Computed values

Q: What does PBE give for trigonal Cd5ZnS6 (P31m)?
A: The highest zone-centre vibration of the computed cell is 292.9 cm⁻¹ and the energy of mixing from CdS and ZnS in the P63mc structure is 5.175 meV/atom.

Q: What does bond-order (force field) give for cubic CdTe (F-43m)?
A: The highest zone-centre vibration of the computed cell is 184.5 cm⁻¹.

Task: estimate the PBE result for cubic SiGe7 (P-43m) (remark: doubtful).
Answer: highest zone-centre vibration of the computed cell 343.0 cm⁻¹

Task: estimate the r2SCAN result for tetragonal MoO3 (P4/nmm).
Answer: highest zone-centre vibration of the computed cell 1003 cm⁻¹

Q: What does r2SCAN+D4 give for rutile ZnF2?
A: The highest zone-centre vibration of the computed cell is 526.6 cm⁻¹.

Q: What does rigid-ion Morse (force field) give for SnGeSi2O8 (Immm)?
A: The highest zone-centre vibration of the computed cell is 1022 cm⁻¹ and the energy of mixing from GeSiO4 and SnSiO4 in the Cmmm structure is 23.30 meV/atom.

Q: What does r2SCAN give for orthorhombic SnGeO4 (Cmmm)?
A: The highest zone-centre vibration of the computed cell is 808.2 cm⁻¹.

Task: estimate the PBE+D3(BJ) result for Cs2KTeH (P4/mmm).
Answer: highest zone-centre vibration of the computed cell 807.8 cm⁻¹